Computed values

crystal; space group; system; functional; static dielectric constant κ; lab value
4H-silicon carbide; P6_3mc; at a pressure of 9 GPa; GGA-PBE; 10.3; SiC (4H, P63mc) at ambient pressure: static permittivity 9.66 (300 K)